Computed values

r²SCAN predicts that Ti4InN2S (P-6m2) has a resistivity from phonons at 300 K (in the basal plane) of 27.67 μΩ cm, a resistivity from phonons at 300 K (along c) of 56.10 μΩ cm, an electron-phonon coupling constant λ of 0.427 and an electrons' mean free path at 300 K of 4.792 nm.